clean cobalt (0001) surface, reaction C2H5O* → C2H5* + O* at a full inhibitor layer of ethanol (bound by EtOH → C2H5O* + ½ H2; 5.4 per nm²), slab cell with a surface area of 1.47 nm² by transition-state theory on r²SCAN+rVV10 (remark: this method missed its lab check on layers' densities and losses; with estimated vibrations) => base-10 logarithm of the forward frequency factor in s⁻¹ at 250 °C 13.1, log10 of the forward rate constant in s⁻¹ at 250 °C 0.0